Calculated properties

1. Sc₄Ru₃Al(0001) surface in R3̄m, top layer Sc, then Ru: r2SCAN workfunction 3.2 eV